Computed values

[rev-vdW-DF2] MoO2Cl2(ads) → MoO2Cl(ads) + Cl(ads) on Mo(110) at a NH precoverage of 7.1 nm⁻², surface cell area 1.12 nm² (remark: the layer has a lower arrangement that the search missed; the layer rearranges into a higher form than its reference, and a lower one may exist; the search may have missed a lower arrangement of the layer): Mo-Cl distance in the transition state (breaking bond) = 3.07 Å, magnitude of the transition state's imaginary frequency (rigid slab) = 97 cm-1, net Bader charge on the adsorbate in the transition state = -2.36 e, zero-point correction to the forward barrier = -0.02 eV
[rev-vdW-DF2] Cl loss from adsorbed MoOCl4 to give MoOCl3* and Cl* on β-Mo2N(001) with Mo/N termination (remark: it probably has a faster way to split): Mo-Cl distance in the transition state (breaking bond) = 3.17 Å, magnitude of the transition state's imaginary frequency (rigid slab) = 75 cm-1, net Bader charge on the adsorbate in the transition state = -1.53 e, zero-point correction to the forward barrier = -0.01 eV
[rev-vdW-DF2] reaction MoCl5* + Si* → MoCl4* + SiCl* on Si-terminated Mo3Si(110) (remark: a lower path, on which other bonds change too, may exist): Mo-Cl distance in the transition state (breaking bond) = 3.26 Å, Cl-Si distance in the transition state (forming bond) = 2.29 Å, magnitude of the transition state's imaginary frequency (rigid slab) = 117 cm-1, net Bader charge on the adsorbate in the transition state = -1.26 e, zero-point correction to the forward barrier = -0.02 eV
[rev-vdW-DF2] MoOCl4(a) → MoOCl3(a) + Cl(a) on the Si-terminated (112) face of the tetragonal polymorph of MoSi2 (remark: the surface itself rearranges; the barrier may be too low, as DFT didn't follow the whole path; it probably has a faster way to split): Mo-Cl distance in the transition state (breaking bond) = 3.25 Å, magnitude of the transition state's imaginary frequency (rigid slab) = 73 cm-1, net Bader charge on the adsorbate in the transition state = -1.60 e, zero-point correction to the forward barrier = -0.01 eV